CdSr3F8 in Pm-3m, point defect Hg(Cd), 1 in 4; PBE+D3(BJ) (remark: doubtful: it includes the strain energy of another functional's geometry); energy of substitution 2.21 eV
WSSe in P-3m1, two-dimensional (2D) nanosheet, 5 layers; r²SCAN (remark: doubtful); electron affinity 3.67 eV
GeSi5P7N in Pm; PBE; cell volume per atom 21.2 Å³ per atom
hP12-tungsten diboride in P6_3/mmc, point defect V(B)^{0} (site 2 of 3), 48-atom cell; PBE; electronic density of states near the Fermi level (within about 0.4 eV) 0.286 states/eV per atom
RuGe(110) slab in Pm-3m, 8.6 Å film; HSE06; work function 5.12 eV
InSc2Y2N5(110) slab in I4/mmm, 9.5 Å film; PBE; nearest-neighbor distance averaged over all atoms 2.253 Å; geometric slab thickness excluding atomic radii 7.224 Å; closest atom–atom distance 2.164 Å
Pt4CrV(100) slab in C2/m, 8.4 Å film; PBE (remark: not the ground state); nearest-neighbor distance averaged over all atoms 2.645 Å; geometric slab thickness excluding atomic radii 7.106 Å; closest atom–atom distance 2.619 Å
BaSrTi2O6 in Fm-3m; revPBE; cell volume per atom 12.9 Å³ per atom
4H-SnS2 in P63mc, sheet, 2 layers; PBE+D3(BJ); energy of cleavage 0.33 J/m^2
Ge5SiN8 in I-4, Bi substituting for Ge (site 2 of 2), 20% Bi; revPBE+D3(BJ) (remark: doubtful); total spin moment per cell 0.120 μB; maximum site-projected spin moment 0.019 μB
ordered Sc0.8Al0.2N(010) slab in Immm, 4.4 Å film; HSEsol; computed minimum direct band gap 1.839 eV
Zn2BeS2Te(010) slab in Imm2, 7.8 Å film; PBEsol (remark: doubtful: it includes the strain energy of another functional's geometry); surface formation energy 0.57 J/m^2
2H-molybdenum ditelluride in P6_3/mmc, two-dimensional (2D) nanosheet, 1 layer; r²SCAN+rVV10; nearest-neighbor distance averaged over all atoms 2.719 Å; thickness t measured between outermost atomic centres 3.588 Å; unit cell dimension a 3.539 Å
WNbSe4 in P-6m2, point defect Nb(W)^{0}, 24-atom cell; rVV10 (remark: doubtful); electronic density of states near the Fermi level (within about 0.4 eV) 0.552 states/eV per atom
ordered Sb2S1.5Te1.5 in Cm; r²SCAN (remark: doubtful); electron band mass 0.20 m_0
PdTeS in Pca2_1; PBEsol; enthalpy of formation -0.29 eV/atom